First-principles data

monoclinic lanthanum platinum silicide (La2PtSi) in P2_1/m, no. 11 was studied in DFT (PBEsol), where its mean distance from La to its 7 nearest neighbours equals 3.159 Å.